| Formula | Space group | System | Method | Result |
|---|---|---|---|---|
| MnPt2Pd8 | C2/m | spins alternating (010) planes | DFT-r2SCAN | theoretical band-gap energy 0.00 eV |
| Ca2Ni4AgBi3 | P-4m2 | - | r²SCAN+rVV10 | DOS within ~0.2 eV of E$_F$ 0.528 states/eV per atom |
| YPd2Zn3 | P6/mmm | - | DFT-PBEsol | frequency of the lowest Γ-point optical mode (negative values denote imaginary frequencies) 72.09 cm⁻¹ |
| Mg$_4$CdS$_3$Te$_2$ | Imm2, No. 44 | - | DFT-PBEsol | V/N 26.7 Å^3/atom |